{"compound": "ZrTaN₂", "space_group": "P-6m2, no. 187", "method": "DFT (r2SCAN)", "resistivity times mean free path, ρλ (mean over directions) [10⁻¹⁶ Ω m²]": 13.05, "resistivity times mean free path, ρλ (in the basal plane) [10⁻¹⁶ Ω m²]": 19.68, "resistivity times mean free path, ρλ (along c) [10⁻¹⁶ Ω m²]": 7.799, "Poisson's ratio (Hill average)": 0.259, "longitudinal speed of sound in a polycrystal [km/s]": 6.952, "transverse speed of sound in a polycrystal [km/s]": 3.966}